Simulation summary

Formula, System, Method, Remark, Result
"2H-MoTe2:Se (P63/mmc, [Se] = 5.4×10²⁰ cm⁻³, 2.08% of Te sites)", "bulk layered structure, periodically repeated neutral impurities, r2SCAN+rVV10 lattice of the pure host, spin-orbit coupling not included", LAK on r²SCAN+rVV10 geometries, not checked against measurements, shift of the valence band edge on doping (aligned at the host's cores) 0.007 eV; spectral weight kept by the valence band edge 100 %; share of the valence band edge on Se 0.6 %; shift of the conduction band edge on doping (aligned at the host's cores) 0.007 eV; spectral weight kept by the conduction band edge 99 %; share of the conduction band edge on Se 0.4 %
oxidative attack of HO2⁻ on the Si–Si bond of the Si(SiH3)F2–SiH3 cluster model of Si in water, "1 extra explicit H2O, 1 M etchant, multistep oxidation", ωB97M-V/SMD//B3LYP-D4, "this method missed its lab check; with so few waters the separated reactants lie too high, so the etchant seems too reactive", electronic energy of the reactant complex relative to the separated reactants -33.0 kJ/mol; electronic energy of the first intermediate relative to the separated reactants (adduct) -51.3 kJ/mol; electronic energy of the second transition state relative to the separated reactants (Si-O forms and Si-O breaks) -50.8 kJ/mol; electronic energy of the second intermediate relative to the separated reactants (with the bond whole) -64.0 kJ/mol; electronic energy of the third transition state relative to the separated reactants (Si-O forms and Si-O breaks) -50.2 kJ/mol; electronic energy of the third intermediate relative to the separated reactants (adduct) -116.3 kJ/mol
gas-phase dissociative electron attachment e⁻ + Sn(hmds)(OH) → Sn(OH)⁻ + hmds, hmds: bis(trimethylsilyl)amido, ωB97M-V//ωB97X-D3(BJ), not checked against measurements, thermochemical threshold energy at 0 K 2.73 eV
amorphous Ga-Zn mixed oxide with a molar Ga-to-Zn ratio of 1:2, "O atom (bonded to 1 Ga and 2 Zn; 2.93 Å from the defect) at an O vacancy holding one H (charge +1; as H on metal; the missing O was bonded to 1 Ga and 2 Zn; nearest metals Ga at 1.8 Å, Zn at 1.9 Å, Zn at 2.4 Å, Zn at 3.3 Å and Zn at 3.4 Å)", LAK on r²SCAN geometries, "such values missed their lab check; a learned potential made the glass; the sign means little, as η is near 1", quadrupole coupling C_Q of ¹⁷O 3.32 MHz